When boron at an interstitial site (Bᵢ) in Ti₂N in P4₂/mnm, #136 (other low-energy geometry: B_N with the ejected host N off-lattice, B–Ti coordination number 6, B offset 0.04 Å from the nearest ideal N site) is calculated with DFT (r2SCAN), the closest B-Ti contact is 2.13 Å.